First-principles data

Within WC, Au2K2SnTe4 in No. 21 (remark: doubtful: it includes the strain energy of another functional's geometry) is found to have a formation enthalpy of -0.31 eV/atom.
CaCdOS in P63mc was studied in MACE-MPA-0 (machine-learned potential), where its formation enthalpy equals -1.78 eV/atom.
In2N6Sc3Y in No. 38 was studied in vdW-DF-cx (remark: doubtful: it includes the strain energy of another functional's geometry), where its formation enthalpy equals -1.50 eV/atom.
AgHf4Pt3 in No. 6 was studied in r2SCAN meta-GGA, where its formation enthalpy equals -0.88 eV/atom.